First-principles data

Crystal & Case & Functional & Remark & Result \\
\hline
free-standing (001) slab of antipolar orthorhombic (Pbca) Hf$_{0.5}$Zr$_{0.5}$O$_2$ with 6 cation layers & indexed on a 10.0 × 5.2 × 5.1 Å cell, Hf and Zr in alternate planes, in-plane lattice relaxed, with areas as cut, bare & r2SCAN+rVV10 & this method missed its lab check & change from the bulk in the spacing between cation layers 1 and 2 (counted from the surface, mean of both faces) -1.3 %; change from the bulk in the spacing between cation layers 2 and 3 (counted from the surface, mean of both faces) 0.3 %; change from the bulk in the spacing between cation layers 3 and 4 (counted from the surface, mean of both faces) 0.1 % \\
freestanding (100)-oriented tetragonal HfO$_2$ (P42/nmc) thin film with a thickness of 8 cation layers & indexed on a 3.6 × 3.6 × 5.2 Å cell, at +3% biaxial strain, bare & r2SCAN+rVV10 & this method missed its lab check; the film left that phase as it relaxed, and what it became depends on the search & change from the bulk in the spacing between cation layers 1 and 2 (counted from the surface, mean of both faces) -38.9 %; change from the bulk in the spacing between cation layers 2 and 3 (counted from the surface, mean of both faces) 43.4 %; change from the bulk in the spacing between cation layers 3 and 4 (counted from the surface, mean of both faces) -31.3 %; change from the bulk in the spacing between cation layers 4 and 5 (counted from the surface, mean of both faces) 38.3 % \\
a free-standing (011) film of 8 cation layers cut from polar orthorhombic (Pca21) ZrO2 & polar axis c, at -3% biaxial strain, with 1 × (OH⁻ added on the positive face and H⁺ added on the negative face) per 36 Å² cell & r2SCAN+rVV10 & not checked against measurements; it may have no barrier to the lower form; only metastable & change from the bulk in the spacing between cation layers 1 and 2 (counted from the polarization's positive face) -20.0 %; change from the bulk in the spacing between cation layers 2 and 3 (counted from the polarization's positive face) 8.9 %; change from the bulk in the spacing between cation layers 3 and 4 (counted from the polarization's positive face) -2.6 %; change from the bulk in the spacing between cation layers 4 and 5 (counted from the polarization's positive face) 3.1 %; change from the bulk in the spacing between cation layers 5 and 6 (counted from the polarization's positive face) -0.7 %; change from the bulk in the spacing between cation layers 6 and 7 (counted from the polarization's positive face) 13.8 % \\